Calculated properties

an extra In atom in amorphous La2Si2O7, charge +1, mean over cells' lowest sites; r2SCAN (remark: a learned potential made the glass); q_Bader(In): 0.82 e; total spin magnetic moment: 0.0 μ_B
diamond-cubic germanium, indium–fluorine complex (In_Ge–F_i), at the measured lattice, charge 0, atom: In with 1 F at 2.14 Å and 3 Ge at 2.52 to 2.53 Å, part of the defect; r2SCAN; ground-state Bader charge of In: 0.64 e
H:Si0.5Ge0.5(100)-(2×1) with both atoms of every dimer singly H-terminated, In atom (in Cl3In; bonded to 3 Cl, and to Ge of the surface) of reacted InCl3 (inserted into a surface Ge-Si bond), adsorbate coverage of 0.82 per nm²; r2SCAN on r2SCAN+rVV10 geometries (remark: one random arrangement of the alloy; other products may be lower); ground-state Bader charge of In: 1.21 e; final-state Bader charge of In, including the core-hole charge: 1.44 e; Bader electrons gained by the adsorbate upon core-hole creation (overestimates the charge transfer): 0.49
bare InP(110), surface In atom (bonded to 3 P, and to N of the adsorbate; 2.4 Å below the adsorbate-free surface's top heavy atom) beside reacted NF3 (split into N (on In and P), 2 × F (on P) and F (on In)), coverage 0.68 per nm²; r2SCAN on r2SCAN+rVV10 geometries (remark: other products may be lower); ground-state Bader charge of In: 1.08 e; final-state Bader charge of In, including the core-hole charge: 1.26 e
bare (110) face of In0.5Ga0.5As, surface In atom (bonded to 3 As, and to 2 F of the adsorbate; 2.4 Å below the adsorbate-free surface's top heavy atom) beside reacted ClF3 (split into Cl (on As and In), F (on Ga), F (on In) and F (on Ga and In)), adsorbate coverage of 0.69 per nm²; r2SCAN on r2SCAN+rVV10 geometries (remark: the alloy is an ordered stand-in; other products may be lower); ground-state Bader charge of In: 1.26 e; final-state Bader charge of In, including the core-hole charge: 1.44 e
bixbyite-phase In2O3(111) after hydroxylation, with 3.4 OH/nm² in bridging positions, surface In atom (bonded to 5 O, and to O of the adsorbate; 1.4 Å below the adsorbate-free surface's top heavy atom; one of 2 alike) beside the adsorbed product of the step OH* + MeOH → OMe* + H2O, adsorbate coverage of 0.56 per nm²; r2SCAN on r2SCAN+rVV10 geometries (remark: the product may have lower forms); ground-state Bader charge of In: 1.95 e; final-state Bader charge of In, including the core-hole charge: 2.36 e; spread of initial-state In 3d5/2 binding-energy shifts over like sites (maximum minus minimum): 0.11 eV